Computed values

crystal  case  theory  remark  E_CBM - E(-/+) [eV]
O-site Cl dopant in low-density a-InGaZnO4 (4.75 g/cc)  at an O site originally bonded to Ga at 1.80 Å, Zn at 1.91 Å, Zn at 2.10 Å  r2SCAN  a learned potential made the glass; not checked against measurements; one site in one model; in a larger cell the conduction band may take its electrons  -0.60